DFT results

| compound | space group | functional | ΔH_f [eV per atom] |
|---|---|---|---|
| orthorhombic BaAg2SiSe2S2 | Fmm2 | r²SCAN+rVV10 | -0.99 |
| monoclinic Rb2Cd2Te2Se | C2/m | r²SCAN+rVV10 | -0.94 |